DFT results

When the interface between MoSi2 and Ge(111) is calculated with r²SCAN, the interfacial energy per unit area (γ_int) is 1.68 J m-2.
We ran r2SCAN+rVV10 on tetragonal FePt(101) deposited on monoclinic Nb2O5(100) and found that its shortest distance across the interface is 1.91 Å and its interface dipole is -0.32 eV.
When monoclinic ZrSe3(001) covered by monoclinic TiS3(10-1) is calculated with r2SCAN+rVV10 with HSE06 band edges, the hole barrier from the film into the substrate is 0.17 eV and the electron barrier from the substrate into the film is 0.31 eV.
When Ir(111) on a La2SiO5(−101) substrate is calculated with r2SCAN+rVV10 (remark: this method failed a lab check: a work of adhesion's change between two substrates), the work of separation W_sep is 1.27 J m-2, the work of adhesion Wad (at most 2γ_metal) is 1.27 J m-2 and the contact angle θ is 124 °.
We ran r2SCAN+rVV10 with HSE06 band edges on the 2D heterostructure WSi2N4/ZrNCl and found that its electron barrier from the bottom layer into the top layer is 1.623 eV.
We ran r2SCAN+rVV10 on B1 MgO(100) deposited on cubic antiperovskite Sr3BiN(110) and found that its work of separation W_sep is 0.44 J m-2, its shortest distance across the interface is 2.58 Å and its interface dipole is -0.16 eV.
When the a-Al2O3/crystalline NbTiN2 interface, with 7 O/nm² at the interface is calculated with r2SCAN with HSE06 band edges (remark: a learned potential made the glass; doubtful), the Schottky barrier Φp is 2.61 eV.
When Tl(0001) on a SrHfO3(001) substrate is calculated with r2SCAN+rVV10, the interlayer distance at the interface is 2.37 Å.
When the In0.125Al0.0625Ga0.8125As/InGaP (62.5% In) heterojunction on GaAs(001) is calculated with HSE06 + SOC, the electron barrier from the first layer into the second layer is 0.118 eV, the hole barrier from the first layer into the second layer is 0.440 eV, the theoretical bandgap of the first layer is 1.188 eV and the theoretical bandgap of the second layer is 1.745 eV.
When rhombohedral RbIO3(11-20) covered by cubic SiC2N4(110) is calculated with r2SCAN+rVV10 with HSE06 band edges, the hole barrier from the film into the substrate is 0.35 eV and the electron barrier from the substrate into the film is 2.33 eV.
When the interface between Os and AlGaAs2(110) is calculated with r²SCAN, the interfacial energy per unit area (γ_int) is 1.96 J m-2.
When cubic LaRh2(111) deposited on hexagonal La(0001) is calculated with r2SCAN+rVV10, the work of separation W_sep is 3.08 J m-2, the shortest distance across the interface is 2.38 Å and the V_CPD is -0.41 eV.
When tetragonal FePt(001) deposited on monoclinic CoGe(001) is calculated with r2SCAN+rVV10, the work of separation W_sep is 4.78 J m-2 and the shortest distance across the interface is 2.29 Å.
We ran r2SCAN with HSE06 band edges on the interface between ScNiGa2 and AlN(000-1) (remark: this method failed its lab check) and found that its Schottky barrier Φn is 2.61 eV and its Schottky barrier Φp is 3.00 eV.
When the InAs/InGaAs (75% In) heterojunction on InAs(001) is calculated with HSE06 + SOC, the electron barrier from the first layer into the second layer is 0.002 eV, the hole barrier from the first layer into the second layer is -0.077 eV, the theoretical bandgap of the first layer is 0.300 eV and the theoretical bandgap of the second layer is 0.226 eV.
When the a-HfO2/La interface is calculated with r2SCAN with HSE06 band edges (remark: a learned potential made the glass; doubtful), the Schottky barrier Φp is 4.653 eV.
When the interface between ScGa and Ge(111) is calculated with r²SCAN, the interfacial energy per unit area (γ_int) is 0.35 J m-2.
We ran r2SCAN with HSE06 band edges on the interface between CuS2 and 3C-SiC(001) (remark: this method failed its lab check) and found that its Schottky barrier Φn is -0.08 eV and its Schottky barrier Φp is 2.30 eV.
When Hf(0001) on a Mo-terminated Mo3Si(110) substrate is calculated with r2SCAN+rVV10, the interlayer distance at the interface is 1.70 Å.
We ran a dielectric-dependent hybrid + SOC on PbSnO3/K0.5Ag0.5NbO3 on K0.5Ag0.5NbO3(001) (remark: this method failed a lab check: barrier for electrons) and found that its electron barrier from the first layer into the second layer is -0.685 eV.
We ran r2SCAN+rVV10 with HSE06 band edges on tetragonal Ta2Se(001) on SiC(110) [F-43m] (remark: this method failed a lab check: a barrier's change between two metals on one substrate) and found that its Schottky barrier Φn is 0.43 eV and its Schottky barrier Φp is 1.80 eV.
We ran r2SCAN+rVV10 on R-3m Cs2O(0001) on Pm-3m LaAlO3(110) and found that its work of separation W_sep is 0.32 J m-2, its shortest distance across the interface is 3.30 Å and its interface dipole is -1.10 eV.
When the a-HfO2/largely disordered LuOs interface, with 4.5 O/nm² at the interface is calculated with r2SCAN with HSE06 band edges (remark: a learned potential made the glass; doubtful), the Schottky barrier Φp is 4.569 eV.
We ran r2SCAN+rVV10 on Pnma Sn2S3(101) on I4/mmm Bi2O2Se(103) and found that its work of separation W_sep is 0.26 J m-2, its shortest distance across the interface is 3.19 Å and its interface dipole is 0.27 eV.